Simulation summary

Q: What does MS2 give for hexagonal CdSe in P63/mmc (remark: doubtful: it includes the strain energy of another functional's geometry)?
A: The relative energy vs. the wurtzite polymorph is 123.3 meV/atom.